Computed values

When Hf3NbN4 (Pm-3m) is calculated with PBEsol (remark: doubtful: the cell and its end members may not have kept one structure), the alloy formation enthalpy from the Fm-3m parent compounds HfN and NbN is 3.511 meV atom⁻¹.
When HfNbN2 (P4/mmm) is calculated with PBEsol (remark: doubtful: the cell and its end members may not have kept one structure), the alloy formation enthalpy from the Fm-3m parent compounds HfN and NbN is 6.451 meV atom⁻¹.